Simulation summary

We ran optB88-vdW on rev-vdW-DF2 geometries on an ordered monolayer of the carboxylic acid C12H24O2 (R-COOH → RCOO* + H*, R = undecyl, H* on a surface anion) on bare monoclinic ZrO2(-111) (2.25 molecules per nm², 1 per cell) (remark: not checked against measurements) and found that its energy of reaction per attached molecule starting from the unfunctionalised substrate and the gas (negative if downhill) is -3.52 eV. When Te_S–V_S complex with both defects in the same S plane of free-standing monolayer 2H-MoS2 is calculated with r2SCAN+rVV10, the q at EF = E_VBM + Eg/2 is 0.00 e. We ran optB86b-vdW on r2SCAN geometries on calcium diffusing by the vacancy mechanism in hafnium(III) nitride (HfN) (space group Fm-3m, cubic) (occupying the Hf lattice site, associated with a missing Hf atom) (remark: the same calculation in r2SCAN missed its lab check) and found that its diffusion activation energy at constant vacancy concentration is 4.76 eV. We ran CCSD(T)//ωB97X-D3(BJ) on the gas-phase dissociative ionization e⁻ + Al(EtCp)Me → AlMe + EtCp⁺ + 2 e⁻ (remark: not checked against measurements; a ground state's spin is unsure) and found that its thermodynamic threshold energy at 0 K is 9.94 eV. When an O atom (bonded to 1 H at 0.97 Å and 1 Sn at 1.96 Å with an angle of 109°; bonded to the added H and Sn; 1.1 Å into the amorphous InGaZnO4 from the interface) at Sn on Ga's site with added H (charge +2; 1.1 Å into the amorphous InGaZnO4 from the interface) in a stack of a-Al2O3/a-InGaZnO4 stack is calculated with PBEsol ΔSCF on HSE06 geometries (remark: atoms' shifts narrowly missed their lab check; one small model of the interface; includes a wider rearrangement of the stack), the ΔEB(O 1s) referenced to the average line position inside the a-InGaZnO4 layer without the defect is 1.54 eV, the initial-state component of the O 1s binding-energy shift, referenced to the average peak position inside the pristine a-InGaZnO4 is 0.68 eV and the core-hole relaxation contribution to the O 1s chemical shift vs. the defect-free a-InGaZnO4 interior average is 0.86 eV. We ran RPBE on rescaled rev-vdW-DF2 geometries on a layer of H atoms adsorbed on the Ru(10-11) surface (H at a coverage of 15.1 × 10¹⁸ atoms m⁻²) (remark: the same calculation in rev-vdW-DF2 missed its lab check on pure metals) and found that its average H binding energy per atom relative to gas-phase ½ H2, negative when exothermic is -0.39 eV. When a defect pair of a calcium substitutional on aluminum and a hydrogen interstitial in wurtzite aluminium nitride (space group P6_3mc, hexagonal) (charge -1, spin 1/2, about Cs symmetry, nucleus: N with 4 Al at 1.90 to 1.94 Å, 2.29 Å from the atom with the most spin) is calculated with hybrid DFT (HSE06) (remark: this charge is never the stable one), the isotropic hyperfine parameter A_iso of ¹⁴N is 10.4 MHz, the dipolar hyperfine coupling T of ¹⁴N (A∥ = A_iso + 2T) is 3.28 MHz, the ¹⁴N NQCC is 0.13 MHz, the asymmetry of the EFG tensor is 0.63, the ∫(ρ↑ − ρ↓) dV over the atom's Voronoi cell is 0.059 electrons and the s contribution to the site's PAW-sphere spin magnetisation is 0.004 electrons. We ran ωB97M-V/SMD//B3LYP-D4 on the aqueous cleavage of the Si-Sb bond of Si(OH)3-SbH2 (a cluster model of antimony-doped silicon) by HF (3 added explicit waters, c(etchant) = 1 mol/L, along the associative path) (remark: this method missed its lab check) and found that its gas-phase electronic contribution to ΔG‡ at 25 °C is 26.8 kJ mol⁻¹, its continuum solvation contribution to the Gibbs energy of activation at 25 °C is -33.3 kJ mol⁻¹, its zero-point vibrational energy (ZPVE) contribution to the Gibbs energy of activation at 25 °C is 6.4 kJ mol⁻¹, its thermal enthalpy term in the activation free energy at 25 °C is -2.6 kJ mol⁻¹ and its entropy correction (-TΔS) to the Gibbs activation energy at 25 °C is 56.9 kJ mol⁻¹.